According to LAK on r²SCAN geometries, an O atom (bonded to 1 In, 1 Ga and 1 Zn at 1.81 to 2.11 Å) (the lower in coupling of 2 such) in a-In–Ga–Zn–O with cation ratio In:Ga:Zn = 1:3:2 (pristine, quenched model 7) (remark: such values missed their lab check; a learned potential made the glass) has a quadrupole coupling C_Q of ¹⁷O of 4.89 MHz.
According to ωB97M-V//ωB97X-D3(BJ), gaseous Ge(dmamp) (name: (1-dimethylamino-2-methyl-2-propoxo)germanium) has a change in the cation's energy on relaxing from the neutral's geometry of -0.26 eV.